DFT (r2SCAN) run on Cd6SnSi5P9As3 (P1, No. 1), middle pair finished: interaction energy of the pair (negative for attraction) = -0.075 eV
DFT-LDA run on InGa5AlSb7 (P1), middle pair (remark: doubtful: it includes the strain energy of another functional's geometry) finished: interaction energy of the pair (negative for attraction) = -0.045 eV
DFT (PBEsol) run on Sn6GaGe8C3 (Cm), close pair (remark: doubtful) finished: interaction energy of the pair (negative for attraction) = 0.054 eV
DFT-LDA run on Sc10TaGe5 (Amm2), far pair (remark: doubtful: it includes the strain energy of another functional's geometry) finished: interaction energy of the pair (negative for attraction) = 0.082 eV
rVV10 run on Zr2Sn4S5ClSe6 (P3m1), middle pair finished: interaction energy of the pair (negative for attraction) = 0.354 eV
DFT (r2SCAN) run on Ca7Mg2SN5 (P1, No. 1), middle pair (remark: doubtful: the reference from which the result counts may be unsound) finished: interaction energy of the pair (negative for attraction) = 0.687 eV
vdW-DF3-opt1 run on W3AgRh8 (P-1), middle pair (remark: doubtful: it includes the strain energy of another functional's geometry) finished: interaction energy of the pair (negative for attraction) = -0.083 eV
DFT (r2SCAN) run on Pb4Sn4Se2SbTe5 (Cm), far pair (remark: doubtful: the cell may not be fully relaxed) finished: interaction energy of the pair (negative for attraction) = 0.225 eV
DFT (r2SCAN) run on Zn25Fe2Se27 (R3m, No. 160), pair in the far arrangement (remark: doubtful: the cells may differ in a second way, such as a distortion that only some of them made, so their differences needn't come from the stated change) finished: interaction energy of the pair (negative for attraction) = -0.031 eV
r2SCAN+D3(BJ) run on Nb6CS7 (P1, No. 1), closely spaced dopants (remark: doubtful: it includes the strain energy of another functional's geometry) finished: interaction energy of the pair (negative for attraction) = -1.319 eV
MS-B86bl run on Mg3Al2Pb10S15 (P1), close pair (remark: doubtful: it includes the strain energy of another functional's geometry) finished: interaction energy of the pair (negative for attraction) = -0.481 eV
PET-OMAD-S (machine-learned potential) run on TaTi9Rh6 (Cm, No. 8), pair in the far arrangement finished: interaction energy of the pair (negative for attraction) = -0.586 eV
r2SCAN+SOC run on Nb4TaIr11 (Amm2, No. 38), closely spaced dopants (remark: doubtful: it includes the strain energy of another functional's geometry) finished: interaction energy of the pair (negative for attraction) = 0.331 eV
DFT (r2SCAN) run on YFe4P10Se2 (P1, No. 1), pair in the far arrangement finished: interaction energy of the pair (negative for attraction) = 0.825 eV
r2SCAN+rVV10+SOC run on Hf2Nb16C15 (P1, No. 1), pair in the far arrangement (remark: doubtful: it includes the strain energy of another functional's geometry) finished: interaction energy of the pair (negative for attraction) = 0.136 eV
HSE12 run on Mg5Pt20Zn13Sn2 (C2/m, No. 12), middle pair (remark: doubtful: it includes the strain energy of another functional's geometry) finished: interaction energy of the pair (negative for attraction) = -0.030 eV
DFT (r2SCAN) run on Pt4In7Fe (Amm2, No. 38), middle pair (remark: doubtful: the run may have ended in a false, metastable or unconverged electronic or spin state) finished: interaction energy of the pair (negative for attraction) = -0.099 eV
HSE06+D3(BJ) run on Zr2Pt4S6AsSe5 (Cm), far pair (remark: doubtful: it includes the strain energy of another functional's geometry) finished: interaction energy of the pair (negative for attraction) = 1.769 eV
CHGNet 0.3.0 (machine-learned potential) run on Mg4Al2Ta2SeN7 (Cc, No. 9), middle pair finished: interaction energy of the pair (negative for attraction) = -0.270 eV
MACE-MPA-0 (machine-learned potential) run on Sc8Se7N (I4/mmm, No. 139), pair in the far arrangement (remark: doubtful: the cell's symmetry or starting geometry may have kept it from a lower structure) finished: interaction energy of the pair (negative for attraction) = 0.740 eV
MACE-MPA-0+D3(BJ) (machine-learned potential) run on Sc11Ti2Cu13O26 (P-1, No. 2), closely spaced dopants (remark: doubtful: the cells may differ in a second way, such as a distortion that only some of them made, so their differences needn't come from the stated change) finished: interaction energy of the pair (negative for attraction) = 0.384 eV
hybrid DFT (HSE06) run on Ga7CuTe9 (P1, No. 1), pair in the far arrangement (remark: doubtful: it includes the strain energy of another functional's geometry) finished: interaction energy of the pair (negative for attraction) = -3.517 eV
DFT (r2SCAN) run on Zr8Zn7Cu (Fd-3m, No. 227), pair in the far arrangement (remark: doubtful) finished: interaction energy of the pair (negative for attraction) = 0.071 eV
r2SCAN+SOC run on Ta3Mo3S5NSe6, sheet, middle pair (remark: doubtful: it includes the strain energy of another functional's geometry) finished: interaction energy of the pair (negative for attraction) = -0.521 eV